Computed values

Formula, System, Method, Remark, Result
"thermal ALD of molybdenum films on Mo(321) from MoO2Cl2, with Al(CH3)3 as the second reactant", "doses: 10 Pa for 2 s then 100 Pa for 10 s, with 5 s purges", a mean-field microkinetic model on optB88-vdW//rev-vdW-DF2 (worse than guessing on published processes), "this model missed its lab check; every site acts as a step edge in the model; saturation is unsure, as dense layers rebuild the surface; no growth of Mo, with solid Al2O3 favoured; that may be false, as this functional puts deposition too far uphill; not yet steady", net Mo deposition per ALD cycle at 200 °C 0.0084 atoms/nm²
thermal ALD of Mo3Si on Si-terminated Mo3Si(110) using MoCl5 and then SiH4, "doses: 10 Pa for 2 s then 100 Pa for 10 s, with 5 s purges", a mean-field microkinetic model on optB88-vdW//rev-vdW-DF2 (worse than guessing on published processes), "this model missed its lab check; some by-products' volatility is assumed; no growth of Mo3Si; that may be false, as this functional puts deposition too far uphill; the amount may depend on the film's assumed reach; a gap in growth may be false, as a full layer can jam in the model", net Mo deposition per ALD cycle at 100 °C 0.035 atoms/nm²; net Si deposition per ALD cycle at 100 °C 0.069 atoms/nm²
"thermal-mode ALD of MoSi2, step 1 MoF6, step 2 Si2Cl6, step 3 H2, on the Si-terminated tetragonal MoSi2(112) growth surface", "doses: 10 Pa for 2 s then 100 Pa for 10 s then 100 Pa for 10 s, with 5 s purges", a mean-field microkinetic model on r2SCAN+rVV10//rev-vdW-DF2 (worse than guessing on published processes), "this model missed its lab check; saturation is unsure, as dense layers rebuild the surface; no growth of MoSi2, with solid MoF3 favoured; that may be false, as this functional puts deposition too far uphill; not yet steady", net Mo deposition per ALD cycle at 200 °C -0.0091 atoms/nm²; net Si deposition per ALD cycle at 200 °C -0.020 atoms/nm²